crystal & symmetry & system & method & remark & E$_{form}$ [eV] \\
\hline
MoSSe & P-6m2 & neutral selenium antisite on the sulfur site, 24-atom supercell, elemental reference states & DFT (LDA) & doubtful: it includes the strain energy of another functional's geometry & 0.57 \\
ordered Hf$_{0.25}$Zr$_{0.75}$O$_2$ & P-42m & neutral zirconium self-interstitial, 24-atom supercell, elemental reference states & DFT (PBEsol) & doubtful & 2.95 \\
TiCu$_6$Al & Pmm2 & neutral missing copper atom (site 1 of 4), 32-atom supercell, elemental reference states & MACE-MPA-0 (machine-learned potential) & - & 1.09 \\
BiSbSeTe$_2$ & P1 & neutral missing selenium atom (next to 2 Bi and 1 Sb), 30-atom supercell, elemental reference states & PBE+D3(BJ) & - & 1.63 \\
Na$_3$VO$_4$ (trisodium vanadate) & I-42m & neutral hydrogen interstitial, (001) biaxial strain ε = +2.4%, 32-atom cell, relative to the pure elements & DFT (r2SCAN) & doubtful: it includes the strain energy of another functional's geometry & 1.17 \\
Ti2InN3 & P-3m1 & neutral In-on-Ti antisite, 24-atom cell, from the pure elements & PET-OMat-S (machine-learned potential) & - & 5.44 \\
B$_2$AlAsSb$_2$ & P3m1 & neutral antimony antisite on the arsenic site, 24-atom supercell, elemental reference states & DFT (PBE) & doubtful: it includes the strain energy of another functional's geometry & 1.59 \\
PbSiGe2 & P-4m2 & neutral O interstitial, 32-atom cell, from the pure elements & DFT (PBEsol) & - & -2.59 \\